Simulation summary

Ge2 Se1 Te1 (R3m) (R3m-type order, 55% pairs of dissimilar atoms) was studied in r2SCAN+rVV10, where its total energy minus that of the R3m configuration in which 40% of pairs are unlike equals 5.323 meV atom⁻¹. Within HSE, Ba1 La2 N2 O2 Sr1 (R3m) (R3m-type order, 30% pairs of dissimilar atoms) is found to have a total energy minus that of the R3m configuration in which 40% of pairs are unlike of 51.80 meV atom⁻¹.